Computed values

compound	space group	case	method	remark	uniaxial stress (tension positive) [GPa]
YGa2	P6/mmm	+3% uniaxial strain along [0001], other dimensions held	r2SCAN meta-GGA	doubtful: two programs disagree under PBEsol	3.829